Calculated properties

amorphous InGaZnO4, O atom (bonded to 2 In and 1 Ga; 3.24 Å from the defect) at interstitial H (charge -1; as a hydroxyl; nearest metals Zn at 2.2 Å, Ga at 2.4 Å, Ga at 2.6 Å, In at 2.7 Å and Ga at 3.1 Å); LAK on r2SCAN geometries (remark: such values missed their lab check; a learned potential made the glass; the structure isn't a minimum in HSE06; metals trap two of the electrons, and in HSE06 such forms are almost never as stable as charge +1; includes a lasting rearrangement of the glass); ¹⁷O quadrupolar coupling constant C_Q 4.70 MHz